{"compound": "amorphous InZnO_x (In/Zn = 1/5)", "system": "O atom (bonded to 2 In and 1 Zn; 2.86 Å from the defect) at an O vacancy holding two H (charge 0; as two H on metals; the missing O was bonded to 3 In; nearest metals In at 2.0 Å, In at 2.3 Å, In at 2.8 Å, Zn at 3.5 Å and Zn at 3.6 Å)", "method": "LAK on r2SCAN geometries", "remark": "such values missed their lab check; a learned potential made the glass", "¹⁷O NMR quadrupolar coupling parameter C_Q [MHz]": 4.83}
{"compound": "amorphous InZnO_x (In/Zn = 1/3)", "system": "O atom (bonded to 1 In and 3 Zn; 2.22 Å from the defect) at interstitial H (charge +1; as a hydroxyl; nearest metals Zn at 2.3 Å, Zn at 2.4 Å, Zn at 2.5 Å, Zn at 2.6 Å and Zn at 2.7 Å)", "method": "HSE06 on r2SCAN geometries", "remark": "such values missed their lab check; a learned potential made the glass; the sign means little, as η is near 1", "¹⁷O NMR quadrupolar coupling parameter C_Q [MHz]": -3.76}